{"formula": "monoclinic Ba2Ir2BGe2(010)", "sg": "C2/m", "case": "8.6 Å thin film", "xc": "r2SCAN+SOC", "remark": "doubtful: it includes the strain energy of another functional's geometry", "surface formation energy [J/m²]": 1.13}
{"formula": "Pb2Sn2SeTe3", "sg": "C2/m", "case": "(010) surface, 4.4 Å film", "xc": "HISS", "IP [eV]": 5.04}